Simulation summary

Within r²SCAN+rVV10, OsBr3Cl (Cc) is found to have a field gradient Vzz (Os) of 23.9 ×10²¹ V/m², a field gradient's asymmetry (Os) of 0.55, a quadrupole coupling size (Os) of 498 MHz and a highest NQR line (Os) of 261 MHz.
intermetallic Hf<sub>4</sub>FeCu (P4/mmm) was studied in r²SCAN+SOC, where its magnetic anisotropy constant equals 2.80 MJ/m³ and its magnetic anisotropy energy equals 1.9 meV per magnetic atom.
Within DFT (r2SCAN), Ca4Ag2Au (R-3m) is found to have a field gradient Vzz (Au) of -0.52 ×10²¹ V/m², a field gradient's asymmetry (Au) of 0.00, a quadrupole coupling size (Au) of 6.83 MHz and a highest NQR line (Au) of 3.41 MHz.
Within DFT (r2SCAN), Au-197 Moessbauer spectrometry of silver gold tantalum sulfide AgAuTa<sub>2</sub>S<sub>4</sub> (P-3m1) is found to have a quadrupole splitting (Au) of -4.13 mm/s, a field gradient Vzz (Au) of -38.9 ×10²¹ V/m² and a field gradient's asymmetry (Au) of 0.00.
LiOsO<sub>2</sub>F<sub>2</sub> (P2<sub>1</sub>/c) was studied in DFT (r2SCAN), where its quadrupole coupling size (Os) equals 448 MHz and its highest NQR line (Os) equals 225 MHz.
intermetallic Ni<sub>3</sub>Pt<sub>2</sub> (R-3m) was studied in DFT (r2SCAN), where its interband ε2 (0.5 eV) equals 88, its interband ε2 (0.75 eV) equals 77, its interband ε2 (1 eV) equals 48, its interband ε2 (1.25 eV) equals 36, its interband ε2 (1.5 eV) equals 31 and its interband ε2 (2 eV) equals 21.
RbY<sub>6</sub>C<sub>2</sub>Br<sub>12</sub> (P-1) was studied in r²SCAN+rVV10, where its theoretical least direct gap equals 0.65 eV.
Within DFT (r2SCAN), Ca2Ir2Ga3 (C2/m) is found to have a field gradient Vzz (Ir) of -27.6 ×10²¹ V/m² and a field gradient's asymmetry (Ir) of 0.53.
Within DFT (r2SCAN), BiMgF6 (R-3) is found to have a net magnetic moment of 0.00 μB per atom.
Within DFT (r2SCAN), the 197Au Mössbauer spectrum of La3AuGe3 (Imm2) is found to have a quadrupole splitting (Au) of 3.22 mm/s, a field gradient Vzz (Au) of 30.3 ×10²¹ V/m² and a field gradient's asymmetry (Au) of 0.13.
Within r²SCAN+rVV10, monoclinic B<sub>4</sub>C(010) with a cubic TiW(100) [bcc (100)] overlayer is found to have a shortest distance across of 2.09 Å and an interface dipole of -0.83 eV.
Within HSE06+SOC, electrons in nevskite (BiSe) (P-3m1) is found to have a Seebeck coefficient at 300 K (doping 1e+21 per cm³) of -21 μV/K.